First-principles data

## monoclinic Ca$_{5}$AsP$_{7}$ (space group Cm)
PBEsol results
remark: doubtful
ε$_{∞}$ (isotropic average): 10.41
n$_{avg}$ (long-wavelength limit, mean over directions): 3.226